Simulation summary

Crystal; Case; Theory; Remark; Segregation energy relative to a substitutional site in bulk Cu (negative = favorable segregation) [eV]
Al impurity at the Σ5 (310)[001] symmetric tilt grain boundary in face-centered cubic Cu; solute on the roomiest Cu site, 0.81 nm² of boundary per solute atom; r2SCAN; this method missed its lab check; -0.19